Computed values

Within transition-state theory on rev-vdW-DF2//r2SCAN+rVV10 (no better than guessing on published processes), the initial uptake of HfCl4 after the inhibitor aniline (100 Pa; a full layer wherever it stays) on bare TiN(100) versus amorphous SiO2 with 4.1 OH per nm² (precursor at 10 Pa) (remark: this method missed its lab check on sticking probabilities; first steps on ideal surfaces, not a film's selectivity; one patch of a glass that a learned potential made; the slab has a lower form; this approach missed its lab check on selectivity; uptake on TiN(100) is rough) is found to have a base-10 logarithm of the TiN(100)-to-SiO2 uptake rate ratio at 150 °C of -21.6, a base-10 logarithm of the TiN(100)-to-SiO2 uptake rate ratio at 250 °C of -18.0 and a base-10 logarithm of the TiN(100)-to-SiO2 uptake rate ratio at 350 °C of -15.3.